Simulation summary

Crystal, Symmetry, Case, Functional, Remark, Result
wurtzite GaN, P63mc, "Si on Ga's site next to interstitial N, charge 0, Cs symmetry, local vibrational mode: the 9th highest of 11, in a phonon gap", DFT (r2SCAN), "its lab check passed, but had no case like this", harmonic wavenumber 410 cm-1; harmonic wavenumber (¹⁵N in place of ¹⁴N at the defect's N) 410 cm-1; harmonic wavenumber (³⁰Si in place of ²⁸Si at the defect's Si) 406 cm-1
layer of atomic H on the Rh(111) surface, -, θ_H = 14.2 atoms/nm², rev-vdW-DF2, this method missed its lab check on pure metals, "mean adsorption energy per H atom (H taken from gaseous ½ H2, negative if exothermic) -0.49 eV"
antipolar orthorhombic (Pbca) Hf0.5Zr0.5O2 with Ni on 6.25% of the cation sites and compensating vacancies on 3.12% of the O sites, -, "stress-free, one quasi-random Hf15Zr15Ni2O62 cell", r2SCAN+rVV10, -, volume per cation site 33.17 Å³; net spin moment of the cell (from a start with parallel spins) 4 μB
amorphous oxide with a metal composition of In:Ga:Zn = 1:1:4, -, "Zn atom (bonded to 4 O; 3.94 Å from the defect) at interstitial H (charge -1; as a hydroxyl; nearest metals Zn at 2.5 Å, Zn at 2.6 Å, In at 2.7 Å, In at 2.8 Å and Zn at 2.9 Å)", LAK on r2SCAN geometries, "such values missed their lab check; a learned potential made the glass; it may ionize in a larger cell; metals trap two of the electrons, and in HSE06 such forms are almost never as stable as charge +1", quadrupole coupling C_Q of ⁶⁷Zn -24.6 MHz
reaction Co(CH3CH(CH2)CH3)(tmeda)Cl* + H* → Co(tmeda)Cl* + CH3CH(CH3)CH3* on Al/Co-terminated CoAl(110), -, tmeda: tetramethylethylenediamine, RPBE//rev-vdW-DF2, "a bond is so stretched that an adsorbate may be little more than its pieces; may include the slab's own magnetism; the barrier may be far too high, as the path may not begin at the reactant's lowest pose; the path may not begin at the reactant's pose; further bonds break past the saddle", activation barrier from the separately adsorbed reactants 0.78 eV
a-In-Zn-O (cation ratio In:Zn = 1:2), -, "Zn atom (bonded to 4 O at 1.95 to 2.03 Å), pristine structure from quench run 2", r2SCAN with semicore states, such values missed their lab check; a learned potential made the glass, quadrupole coupling C_Q of ⁶⁷Zn -18.9 MHz
"Mo(C6H6)(CO)2 + SiH4 → MoH(C6H6)(SiH3)(CO)2 (gas phase, oxidative addition)", -, -, PBE0-D3(BJ)//ωB97X-D3(BJ), the same calculation in ωB97M-V missed its lab check on transition metals' reaction enthalpies; the bond is only partly broken in the product, reaction enthalpy at 298 K -137.9 kJ/mol
oxygen vacancy in 5:1:6 amorphous In-Ga-Zn oxide (In:Ga:Zn cation ratio), -, average of all samples, r2SCAN + transition-state theory, a learned potential made the glass; not checked against measurements, "log10 of the defect's diffusivity in cm²/s (at 100 °C, Fermi level at the conduction band minimum, with trapping at charge 0) -17.5; log10 of the defect's diffusivity in cm²/s (at 200 °C, Fermi level at the conduction band minimum, with trapping at charge 0) -14.1; log10 of the defect's diffusivity in cm²/s (at 300 °C, Fermi level at the conduction band minimum, with trapping at charge 0) -12.0; log10 of the defect's diffusivity in cm²/s (at 400 °C, Fermi level at the conduction band minimum, with trapping at charge 0) -10.5"
beta-Ga2O3, -, "oxygen self-interstitial, spin-1/2 center with charge -1 and approximate inversion symmetry (Ci)", PBEsol on HSE06 geometries, this charge is never the stable one, net spin on all the Ga atoms -0.02 electrons; net spin on all the O atoms 1.02 electrons
solution-phase equilibrium [ZnCl3(H2O)]⁻ ⇄ [ZnCl3(OH)]²⁻ + H⁺ (solvent: water), -, -, PBE0-D3(BJ)/SMD//B3LYP-D4 with 12 explicit outer waters, the same calculation in ωB97M-V/SMD missed its lab check; the method's mean absolute error on like measurements is 2.2 log units, pKa at 25 °C 7.6
H-covered Si(001)-2×1 with unrebonded SB steps, -, "reaction SiH3(g) + H* → SiH4(g) (abstraction by a radical) at a surface Si atom at a step's edge, 4.73 nm² cell", HSE06-D3(BJ)//r2SCAN+rVV10 with a CCSD(T) cluster correction, r2SCAN+rVV10 missed its lab check on barriers; a barrierless path may exist; the surface has already gained unpaired spins, "activation barrier (from the adsorbed state) 0.18 eV; overall barrier (largest rise from any state to a later one, desorption included) 0.27 eV"
F at an interstitial site in amorphous In-Ga-Zn oxide (In:Ga:Zn = 2:3:1 at. ratio), -, "site where it relaxes to a fluoride ion in the -1 charge state, F coordinated to Ga (2.08 Å) and In (2.12 Å), Fermi level at the CBM, relative to ½F2", DFT (r2SCAN), a learned potential made the glass; not checked against measurements; one site in one model, formation energy (charge -1) -3.47 eV
the gas-phase reaction Si(CH3)3(OCH(CH2N(CH3)2)(CH3)) → CH3N(CH3)CH2CHCH2 + Si(CH3)3(OH), -, -, transition-state theory on PBE0-D3(BJ) with Lindemann falloff, the same calculation in ωB97M-V missed its lab check on main-group rates, "log10 of the rate constant in s⁻¹ (300 °C, in 100 Pa of N2) -9.7"
amorphous HfO2 with 6.7 OH/nm², -, "reaction O-H* + B2H6 → O-B2H5* + H2, in-plane cell area 1.19 nm²", r2SCAN+rVV10, one patch of a glass that a learned potential made; other bonds change too, length of the new B-O bond in the product 1.38 Å
the third transition state in the aqueous cleavage of the Si-N bond of Si(OSiH3)3-NHSiH3 (a cluster model of silicon oxynitride) by HF2⁻, -, "3 further explicit waters, etchant at 1 mol/L, associative path; at this point: Si-N breaks", B3LYP-D4/C-PCM, -, Si-N distance (bond to the leaving group) 2.440 Å; magnitude of the imaginary frequency 173 cm-1
an O vacancy near the interface of amorphous SiO2 on amorphous InGaZnO4, -, "6.4 Å into the amorphous InGaZnO4 from interface 1, total charge +2, reaction: H in the O vacancy + H on a nearby anion → the vacancy + H2", HISS + transition-state theory with a kT/h prefactor, one path at one site in one model; the reactants have a lower arrangement; not checked against measurements, log10 of the zero-point-corrected forward rate per second (at 125 °C) 0.5; log10 of the zero-point-corrected forward rate per second (at 400 °C) 5.8
alpha-Si3N4, -, palladium interstitial defect, hybrid DFT (HSE06), a lower state may be missing; less sure for a partly filled d or f shell; the host's gap may be too narrow; this method missed its lab check, transition level above valence band (+1/0) 2.10 eV; transition level below conduction band (+1/0) 4.04 eV; transition level above valence band (0/-2) 5.31 eV; transition level below conduction band (0/-2) 0.82 eV
"H-transfer step from adsorbed Mo(CH2CHCHCH2)3 to the Mo(110) surface, Mo(CH2CHCHCH2)3* → Mo(CH2CHCHCH2)2(CH2CHCCH2)* + H*", -, -, rev-vdW-DF2, -, C-H distance in the transition state (breaking bond) 1.64 Å; magnitude of the transition state's imaginary frequency (rigid slab) 963 cm-1; net Bader charge on the adsorbate in the transition state -3.03 e; zero-point correction to the forward barrier -0.15 eV
the reaction AlH(CH3)2I* + Cu* → AlH(CH3)I* + Cu(CH3)* on Al-terminated θ-CuAl2(001), -, -, rev-vdW-DF2, "the saddle is only one stage's, and another may be higher; DFT didn't follow the whole path", Al-C distance in the transition state (breaking bond) 2.03 Å; C-Cu distance in the transition state (forming bond) 2.26 Å; magnitude of the transition state's imaginary frequency (rigid slab) 21 cm-1; net Bader charge on the adsorbate in the transition state -1.35 e; zero-point correction to the forward barrier -0.02 eV
zinc-blende SiGe, -, "sulfur on the silicon site, alloy with ordered site occupancy, spin-only moment 1 μ_B at charge state +1, 0 μ_B at charge state 0", HISS, -, mass-weighted displacement ΔQ between the charge states (+1/0) 0.52 amu^½ Å; largest displacement of an atom between the charge states (+1/0) 0.01 Å
interstitially dissolved sulfur at the asymmetric 70° boundary between (10 -6 -4 1) and (8 -6 -2 -9) facing planes in hcp ruthenium, -, "site ranked 11 of 76 by stability with a machine-learned interatomic potential (1 = most stable), 0.99 solute atoms/nm²", PBEsol + Landauer transport, the same calculation in r2SCAN missed its lab check on pure metals' clean boundaries, specific resistance added to the clean boundary's 0.060 fΩ m²; specific resistance 0.822 fΩ m²; mean electron reflection probability (incident from the (10 -6 -4 1) grain) 53.5 %; mean electron reflection probability (incident from the (8 -6 -2 -9) grain) 59.2 %; Landauer conductance per area 0.6855 ×10¹⁵ S/m²
Ni3Si, Pm-3m, "B trapped at a vacancy of Ni, B next to 8 Ni and 4 Si", r2SCAN+rVV10 on rescaled r2SCAN geometries, not checked against measurements, "binding energy of interstitial B to the vacancy (positive if they attract, without zero-point energy) 1.61 eV; binding energy of interstitial B to the vacancy (positive if they attract, with zero-point energy from r2SCAN) 1.71 eV"
amorphous oxide with a metal composition of In:Ga:Zn = 4:2:3, -, "O atom (neighbours Ga at 1.84 Å (which has 4 O), Ga at 1.86 Å (4 O), Ga at 1.94 Å (5 O)), pristine structure from quench run 4", LAK ΔSCF on r2SCAN geometries, not checked against measurements; a learned potential made the glass, core-level O 1s binding-energy shift (relative to its element's mean in the defect-free film) 0.70 eV
"bare Mo(110) versus amorphous Si2N2O with 1.7 NH2, 3.4 OH and 3.4 NH per nm²", -, "initial uptake of MoO2Cl2 after the inhibitor (dimethylamino)trimethylsilane (100 Pa; a layer with a one-molecule gap in each cell wherever it stays), P_prec = 10 Pa", transition-state theory on r2SCAN+rVV10 (no better than guessing on published processes), "this method missed its lab check on sticking probabilities; first steps on ideal surfaces, not a film's selectivity; one patch of a glass that a learned potential made; the slab has a lower form; this approach missed its lab check on selectivity; uptake on Mo(110) may be too high", log10 of the uptake rate on Mo(110) over that on Si2N2O (250 °C) 0.2; log10 of the uptake rate on Mo(110) over that on Si2N2O (400 °C) 1.1; log10 of the uptake rate on Mo(110) over that on Si2N2O (550 °C) 1.9